Formula	System	Method	Remark	Result
α-cristobalite SiO₂(101) surface with 4.9 single silanol groups per nm²	band of the bend of OH bonded to Hf and Si (one mode per cell) at the reacting site after the step Hf-O-H* + SiMe3(NMe2) → Hf-O-SiMe3* + HNMe2 (earlier: HfCl4 binds at O-H and loses Cl as HCl, then H2O replaces the grafted group's Cl with OH, releasing HCl (three times)), cell area 1.6 nm²	r2SCAN+rVV10	such values missed their lab check in r2SCAN+rVV10; the product may have lower forms	ω_harm 996 cm-1
PF3 adsorbed on Ru/Si-terminated CsCl-type RuSi(110) precovered with 14.4 Si per nm²	0.97 nm² cell	r2SCAN+rVV10//rev-vdW-DF2	the same calculation in rev-vdW-DF2 missed its lab check on clean surfaces; an adsorbed state may be short-lived; it binds differently on the clean surface	change in adsorption energy relative to the clean surface (positive = weaker binding) 1.62 eV